{"compound": "RuAl", "space_group": "Pm-3m", "system": "substitutional W on the Al sublattice at an anti-phase boundary on (110), displacement vector 1/2[1-11], after lateral displacement from the ideal structure", "method": "r2SCAN", "remark": "not checked against measurements", "segregation energy (on the site nearest the fault plane, negative if bound) [eV]": 0.355, "segregation energy (on the lowest site near the fault, negative if bound) [eV]": 0.018}
{"compound": "gaseous AlH2Br", "system": "name: bromodihydridoaluminium", "method": "ωB97M-V//ωB97X-D3(BJ)", "remark": "not checked against measurements", "vertical electron affinity [eV]": 0.10, "adiabatic electron affinity [eV]": 0.60, "anion vertical detachment energy [eV]": 1.49}
{"compound": "a-InZnO (In:Zn = 1:1)", "system": "O atom (bonded to 2 In and 2 Zn at 2.01 to 2.23 Å), quenched structure 2, no defects", "method": "r2SCAN with semicore states", "remark": "such values missed their lab check; a learned potential made the glass", "quadrupole coupling C_Q of ¹⁷O [MHz]": -3.24}
{"compound": "loss of a neutral Cu atom on electron ionization of gaseous Cu(NH2) to leave NH2⁺ and 2 free electrons", "method": "B2GP-PLYP-D3(BJ)//ωB97X-D3(BJ)", "remark": "not checked against measurements", "thermochemical threshold energy at 0 K [eV]": 13.62}
{"compound": "SiHF3(ads) → SiF3(ads) + H(ads) on Ti5Si3(0001) with mixed Si/Ti termination", "method": "optB88-vdW//rev-vdW-DF2", "remark": "the same calculation in rev-vdW-DF2 missed its lab check; the program warned about an electronic state; the barrier may be too low, as DFT didn't follow the whole path; it probably has a faster way to split", "activation barrier from the adsorbed reactant [eV]": 0.32, "energy of the transition state relative to the gas-phase reactant [eV]": -1.54}
{"compound": "an O vacancy with added N near the interface of amorphous HfO2 on amorphous InGaZn4O7", "system": "6.7 Å into the amorphous InGaZn4O7 from interface 1", "method": "HSE06", "remark": "one site in one model; the glass itself may hold the carrier; includes a wider rearrangement of the stack; this method missed its lab check", "transition level above valence band of amorphous InGaZn4O7 (+2/+1) [eV]": 1.60, "transition level above valence band of amorphous InGaZn4O7 (+2/0) [eV]": 1.72, "transition level above valence band of amorphous InGaZn4O7 (+1/-1) [eV]": 1.70}
{"compound": "Hf2Al3", "space_group": "Fdd2", "system": "r2SCAN structure, axes c < a < b", "method": "HSE06", "ballistic conductance per area (across the (001) plane) [×10¹⁵ S/m²]": 0.489, "ballistic conductance per area (across the (100) plane) [×10¹⁵ S/m²]": 0.378, "ballistic conductance per area (across the (010) plane) [×10¹⁵ S/m²]": 0.326, "ballistic conductance per area (across the (110) plane) [×10¹⁵ S/m²]": 0.353, "ballistic conductance per area (across the (101) plane) [×10¹⁵ S/m²]": 0.454, "ballistic conductance per area (across the (011) plane) [×10¹⁵ S/m²]": 0.468}
{"compound": "amorphous Si3N4 with 4.3 NH2 and 4.3 NH per nm²", "system": "reaction N-H* + MoCl5 → N-MoCl4* + HCl at a full inhibitor layer of dichlorodimethylsilane (bound by SiMe2Cl2 + H* → SiC2H6Cl* + HCl; 2.6 per nm²), 1.16 nm² cell, gas at 10 Pa", "method": "transition-state theory on HSE06-D3(BJ)//r2SCAN+rVV10", "remark": "not checked against measurements; from a constrained structure, not a true saddle; its edge-sharing tetrahedra may be unusually reactive; one patch of a glass that a learned potential made; the slab has a lower form; with estimated vibrations", "log10 of the reaction probability per collision (400 °C)": -5.9}
{"compound": "oxidative addition reaction Ru(CH2CHCHCH2)(CO)2 + H2 → RuH2(CH2CHCHCH2)(CO)2 in the gas phase", "method": "ωB97X-D3(BJ)", "Hirshfeld charge on the Ru in the first reactant [e]": 0.31, "H-H distance (reacting bond in the second reactant) [Å]": 0.76, "H-H Mayer bond order (reacting bond in the second reactant)": 1.00}
{"compound": "w-Al0.83Sc0.17N:Y with Y at 2.08% of cation sites", "system": "fully relaxed, single Al39Sc8YN48 SQS, single domain", "method": "LDA", "remark": "the same calculation in r2SCAN+rVV10 missed its lab check", "piezoelectric constant d33 [pm/V]": 13.3, "piezoelectric constant d31 [pm/V]": -5.2, "piezoelectric constant d15 [pm/V]": -3.5, "piezoelectric constant d33,f of a clamped film (along c) [pm/V]": 8.13}
{"compound": "GaMe3 adsorbed on hydroxylated monoclinic ZrO2(-111), with 4.5 bridging OH per nm²", "system": "non-dissociative adsorption, θ = 0.75 nm⁻²", "method": "r2SCAN+rVV10", "remark": "a bond of the surface opens", "net Bader charge on the adsorbate [e]": -0.05, "vacuum level shift on adsorption [eV]": 0.49}
{"compound": "gaseous AlCl2", "system": "name: aluminium dichloride", "method": "r2SCAN-D4//ωB97X-D3(BJ)", "adiabatic ionization energy [eV]": 7.96}
{"compound": "second transition state (TS2) for breaking the Si-N bond of the Si3N4 model cluster Si(NHSiH3)2(OH)-NHSiH3 with H2F3⁻(aq)", "system": "3 further explicit waters, etchant at 1 mol/L, associative path; at this point: Si-N breaks", "method": "B3LYP-D4/C-PCM", "Si-N distance (bond to the leaving group) [Å]": 2.436, "magnitude of the imaginary frequency [cm-1]": 134}
{"compound": "gas-phase reaction Rh(hfac)(C2H4)2 + H2 → RhH(C2H4)2 + Hhfac", "system": "hfac: hexafluoroacetylacetonato", "method": "PBE0-D3(BJ)", "remark": "not checked against measurements; the saddle lies below the separated products; oxidative addition wasn't searched", "activation enthalpy at 298 K (one step, from separated reactants) [kJ/mol]": 98.3, "activation entropy at 298 K and 1 bar (one step, from separated reactants) [J/(mol K)]": -97}
{"compound": "electron-induced dipolar dissociation of gaseous BH2(NCO) into BH2⁺ and NCO⁻", "method": "ωB97M-V//ωB97X-D3(BJ)", "remark": "not checked against measurements", "thermochemical threshold energy at 0 K [eV]": 10.62}
{"compound": "a-InGaO (In:Ga = 1:2)", "system": "Ga atom (bonded to 4 O; 3.70 Å from the defect) at an O vacancy holding one H (charge +1; as H on metal; the missing O was bonded to 1 In and 2 Ga; nearest metals Ga at 1.9 Å, Ga at 2.0 Å, In at 2.3 Å, In at 3.3 Å and Ga at 3.5 Å)", "method": "HSE06 on r2SCAN geometries", "remark": "such values missed their lab check; a learned potential made the glass", "quadrupole coupling C_Q of ⁷¹Ga [MHz]": -14.6}